Task: estimate the PBEsol on HSE06 geometries result for the Zr_Hf-Si_Hf complex in m-HfO2 (charge +1, spin 1/2, about C1 symmetry, nucleus: Hf with 7 O at 2.02 to 2.39 Å, 2.07 Å from the atom with the most spin).
Answer: Voronoi atomic spin population ρ -0.009 electrons

Task: estimate the DD-PBE0 on HSE06 geometries result for the Mg_Si-F_C complex in 4H-SiC (4H polytype, charge 0, spin 1/2, on the hexagonal site of C and the quasi-cubic site of Si, about C1 symmetry, nucleus: Si with 4 C at 1.86 to 1.89 Å, 2.93 Å from the atom with the most spin) (remark: this charge is never the stable one).
Answer: Voronoi atomic spin population ρ 0.019 electrons

Task: estimate the HSE06 result for the Y_Hf-Al_Hf complex in hafnium zirconium oxide (HfZrO4) [Pc, no. 7] (polar orthorhombic phase, Hf and Zr in alternate (001) planes, charge -1, spin 1/2, about C1 symmetry, nucleus: Y with 7 O at 2.14 to 2.56 Å, part of the defect, 2.56 Å from the atom with the most spin) (remark: this charge is never the stable one).
Answer: Voronoi atomic spin population ρ 0.001 electrons, atomic p spin population ρ_p (PAW sphere) 0.002 electrons, d-projected spin magnetization within the atom's PAW sphere -0.001 electrons and atomic f spin population ρ_f (PAW sphere) 0.001 electrons